At the r2SCAN+rVV10 level, wurtzite-type GaN with indium substituted on 16.7% of the cation sites ((0001)-oriented film at +1% biaxial strain, single Ga40In8N48 special quasirandom structure, lowest unconstrained polarization-switching path found for 48 formula units) shows a volume per cation at the transition state of 24.57 Å3, a c/a ratio at the transition state of 1.624 and a computed VBM–CBM gap (at the transition state) of 1.6 eV.